Calculated properties

According to DFT-PBEsol, IrNi4 (I4/m) has a lowest optical phonon at the zone centre (negative if imaginary) of 166.2 cm⁻¹.
According to PET-MAD-S 1.6 (machine-learned potential), MgHg2Zn2Te5 (I-4m2) has a lowest optical phonon at the zone centre (negative if imaginary) of 21.79 cm⁻¹.
At the SevenNet-0 (machine-learned potential) level, Ba2NiAgN (P4/mmm) shows a lowest optical phonon at the zone centre (negative if imaginary) of 39.77 cm⁻¹.
According to DFT (LDA), GeSb4Se7 (P-3m1) has a lowest optical phonon at the zone centre (negative if imaginary) of 23.20 cm⁻¹.